* MgZn3Si4N8 (C2): DFT-PBEsol (remark: doubtful: it relaxed to a cell whose proportions differ from the given one's by over 8%) ΔEf -1.02 eV atom⁻¹